{"formula": "trigonal InGaPAs(11-20) surface", "sg": "No. 156", "case": "4.1 Å film", "xc": "GLLB-SC", "calculated minimum direct band gap [eV]": 3.307}
{"formula": "trigonal Ga2CS", "sg": "No. 156", "case": "under +2% of biaxial strain in the (0001) plane (on the ordered crystal's own axes)", "xc": "DFT-r2SCAN", "calculated largest energy gap near the Fermi level [eV]": 1.420, "calculated energy of the lowest unoccupied state relative to the highest occupied state [eV]": 1.420}
{"formula": "fluorite-type CoSi2", "sg": "Fm-3m", "case": "(111) surface, 9.3 Å film", "xc": "optB86b-vdW", "remark": "doubtful: it includes the strain energy of another functional's geometry", "surface energy σ [J/m²]": 1.78}
{"formula": "rhombohedral MgZnSe2(10-10) surface", "sg": "No. 166", "case": "5.5 Å film", "xc": "DFT-PBEsol", "valence band maximum below the vacuum level [eV]": 5.05}
{"formula": "Zr2Si", "sg": "I4/mcm", "case": "(101) surface, 4.1 Å film", "xc": "DFT-PBEsol", "surface energy σ [J/m²]": 2.16}
{"formula": "Sn2GeSi", "sg": "R3m", "case": "(11-20) surface, 4.3 Å film, hydrogen-capped", "xc": "HSEsol", "valence band maximum below the vacuum level [eV]": 5.36}
{"formula": "zinc-blende ZnS", "xc": "DFT-HSE06", "calculated bandgap energy [eV]": 3.47, "observed": "band gap = 3.54 eV (zincblende, 300 K, direct)"}
{"formula": "monoclinic Sc4In3AlN8", "sg": "No. 8", "xc": "WC", "heat of formation [eV/atom]": -1.30}
{"formula": "orthorhombic SnSiO4(010) surface", "sg": "No. 65", "case": "12.9 Å film", "xc": "PBE0@PBE", "calculated minimum direct band gap [eV]": 4.087}
{"formula": "orthorhombic Fe3Co(010) surface", "sg": "No. 65", "case": "6.0 Å film", "xc": "DFT (LDA)", "workfunction [eV]": 5.19}
{"formula": "YScN2", "sg": "C2/m", "case": "(010) surface, 5.0 Å film", "xc": "DFT-PBEsol", "surface energy σ [J/m²]": 2.74}
{"formula": "hexagonal TaGe2(0001) surface", "sg": "No. 180", "case": "6.7 Å film", "xc": "DFT-r2SCAN", "remark": "doubtful: it includes the strain energy of another functional's geometry", "surface energy σ [J/m²]": 1.92}
{"formula": "orthorhombic WGeSi(001) surface", "sg": "No. 63", "case": "6.9 Å film", "xc": "PW91", "workfunction [eV]": 4.49}
{"formula": "Nb2S5", "sg": "Pmmn", "case": "sheet, 1 layer", "xc": "rVV10", "cleavage energy E_cl [J/m²]": 0.28}
{"formula": "tetragonal RuCoSi2(110) surface", "sg": "No. 123", "case": "8.2 Å film", "xc": "DFT-PBEsol", "workfunction [eV]": 4.80}
{"formula": "orthorhombic In2BrI(010) surface", "sg": "No. 38", "case": "7.0 Å film", "xc": "DFT (LDA)", "calculated bandgap energy [eV]": 1.26}